When Er-doped wurtzite GaN with Er on 50% of cation sites (0 GPa, Ga24Er24N48 quasirandom supercell, single configuration, one polar domain) is calculated with DFT-LDA (remark: not checked against measurements), the elastic stiffness constant C11 is 187 GPa, the elastic stiffness constant C12 is 124 GPa, the elastic stiffness constant C13 is 123 GPa, the elastic stiffness constant C33 is 167 GPa and the elastic stiffness constant C44 is 66 GPa.
We ran r²SCAN+rVV10 on monoclinic (P21/c) HfO2 with Ce on 6.25% of the cation sites (clamped to the polar phase's (111) plane at +1% biaxial strain, in its own lowest orientation, one quasi-random Hf30Ce2O64 cell) (remark: the monoclinic phase is strongly distorted) and found that its average transverse effective charge Z*T of Ce is 5.38 e, its average transverse effective charge Z*T of Hf is 5.26 e and its average transverse effective charge Z*T of O is -2.63 e.
We ran ωB97X-D3(BJ) on gaseous Se(NMe2)(OH)⁺ (doublet, cation of: (dimethylamido)(hydroxo)selenium) and found that its energy of zero-point vibrations is 2.635 eV.
We ran RPBE//rev-vdW-DF2 on the conversion of H2O* + O* into 2 OH* on the Ru(0001) slab and found that its energy barrier measured from the isolated adsorbed reactants is 0.57 eV.
We ran r2SCAN meta-GGA on HfO2:Ca (3.12 cat%) in the monoclinic P21/c phase with compensating V_O on 1.56% of sites (in-plane lattice fixed to the polar phase's (111) plane at -1% biaxial strain, most stable orientation of this phase, one Hf31CaO63 special quasirandom structure) (remark: not checked against measurements; the monoclinic phase is strongly distorted) and found that its energy relative to the polar orthorhombic Pca2_1 film is 15.8 meV per formula unit.
When a substitutional nitrogen impurity (N_O) in low-density (5.53 g cm⁻³) amorphous InGaZnO4 (on a fourfold-coordinated O site with In neighbors at 2.13, 2.16, 2.22 and 2.34 Å in the defect-free host) is calculated with DD-PBE0 (remark: a learned potential made the glass; not checked against measurements, and a related check on crystals missed; one site in one model), the V_O filling energy per ½N2 (charge 0 vacant, -1 occupied, εF at the CBM, negative if energy is released) is -0.12 eV and the V_O filling energy per ½N2 (charge +2 vacant, -1 occupied, εF at the CBM, negative if energy is released) is -2.27 eV.
We ran r²SCAN+rVV10 on the reaction [C2H5S]* + Ru(tmm)(CO)3 → [C2H5S]Ru(tmm)(CO)2* + CO (Ru(tmm)(CO)3 = tricarbonyl(trimethylenemethane)ruthenium) at a full inhibitor layer of ethanethiol (bound by EtSH → C2H5S* + ½ H2; 5.0 per nm²), less one molecule per cell, on clean TiN(100) (slab cell with a surface area of 1.78 nm²) (remark: not checked against measurements; the separated products may be too high) and found that its ΔE, separated reactants → separated products is 0.45 eV.
We ran r2SCAN meta-GGA on an O vacancy near the interface of the (001) face of monoclinic HfO2 on amorphous SiO2 (distance to interface 2 = 3.5 Å, in a-SiO2, Si coordination number 2) (remark: one site in one model; shallow levels aren't counted; includes a wider rearrangement of the stack) and found that its favored charge state at EF = EV of monoclinic HfO2 is 2 e and its thermodynamically stable charge q with EF at EC of monoclinic HfO2 is 0.00 e.
We ran rev-vdW-DF2//r²SCAN+rVV10 on the reaction Hf* + 4 F* + 2 Hhfac(g) → Hf vacancy + HfF2(hfac)2(g) + 2 HF(g) at a top Hf atom (originally bonded to 6 F) on HfF4(100) (1.52 nm² cell) (remark: r2SCAN+rVV10 missed its lab check on which materials etch) and found that its overall reaction energy, normalized per atom removed is 2.40 eV.
When interstitial C at the Σ3 (112)[1-10] symmetric tilt grain boundary in L12 Al3Sc (solute concentration at the boundary of 1 atom/1.64 nm²) is calculated with r2SCAN meta-GGA (remark: not checked against measurements; the host has moments that may be an artifact; the cut leaves faces that lie above the crystal's plain ones), the Rice-Wang change in cleavage work per impurity atom (negative when embrittling), impurity at its minimum-energy site on either cleaved surface is -0.28 eV, the ΔW_sep per unit area with the solute on its preferred fracture surface, at the most stable site is -0.03 J m-2 and the solute segregation energy to the free surface of Al3Sc, interstitial bulk reference, most favourable site on either fracture surface (negative favours segregation) is -1.07 eV.
We ran LAK on r²SCAN geometries on an O atom (neighbours Zn at 1.95 Å (which has 4 O), Zn at 1.96 Å (4 O), Zn at 2.06 Å (5 O), In at 2.08 Å (3 O); 4.86 Å from the defect) at an O vacancy holding one H (charge 0; as H on metal; the missing O was bonded to 3 Zn; nearest metals Zn at 1.6 Å, Zn at 1.7 Å, Zn at 2.8 Å, Zn at 3.1 Å and In at 3.2 Å) in amorphous indium zinc oxide with an atomic In:Zn ratio of 1:2 (remark: not checked against measurements; a learned potential made the glass; this form is never the stable one in HSE06) and found that its ¹⁷O a_iso is -36.9 MHz, its ¹⁷O hyperfine tensor eigenvalue closest to zero is -24.0 MHz, its intermediate-magnitude principal value of the ¹⁷O hyperfine tensor is -24.3 MHz and its principal ¹⁷O HFCC (largest in magnitude) is -62.5 MHz.
We ran r2SCAN meta-GGA on Cu at the symmetric Σ17 [001] tilt grain boundary with (530) boundary plane in bcc Mo (solute replacing Mo at 1.9 Å from the GB plane, coverage of 1 atom per 0.87 nm²) (remark: this method missed its lab check) and found that its impurity segregation energy with respect to the substitutional position in bulk Mo (negative = attractive) is -0.37 eV.
When an α-In2Se3-type monolayer of Ga2S3 in its polar form (the polar form is taken with its fourfold metal below and sixfold above, in an applied vertical field D/ε0, positive upward, atoms held fixed) is calculated with GGA-PBEsol (remark: not checked against measurements), the α⊥/(ε_0A) (electronic polarizability normalized by area A, slope of potential step vs. field) is 7.48 angstrom.
We ran GGA-PBEsol on Zn substituting for Si at the (112)[1-10] symmetric tilt grain boundary in C11b MoSi2 (1.22 solute atoms per nm²) (remark: not checked against measurements) and found that its segregation energy at the most favourable site relative to the corresponding bulk MoSi2 site, negative if bound is -0.25 eV.
We ran HSE06-D3(BJ)//r²SCAN+rVV10 on the reaction [C4H9O3P]H* + Hf(NMe2)4 → [C4H9O3P]Hf(NMe2)3* + HNMe2 (Hf(NMe2)4 = tetrakis(dimethylamido)hafnium) at a full inhibitor layer of butylphosphonic acid (bound by BuPO3H2 + OH* → PC4H10O3* + H2O; 0.7 per nm²) on methylated a-SiO2 (SiOCH model) with 2.8 Si-CH3 and 1.4 OH per nm² (slab cell with a surface area of 1.45 nm²) (remark: not checked against measurements; one patch of a glass that a learned potential made; the slab may have a lower form) and found that its energy change of reaction from isolated reactants to adsorbed products is -2.61 eV and its ΔE, separated reactants → separated products is -1.84 eV.
When rock salt AlN with Zn on 8.33% of the cation sites and Zr on 8.33% of the cation sites (stress-free, one quasi-random Al40Zn4Zr4N48 cell) is calculated with r2SCAN meta-GGA (remark: the same calculation in r2SCAN+rVV10 missed its lab check), the energy above the wurtzite phase is 339.1 meV per formula unit.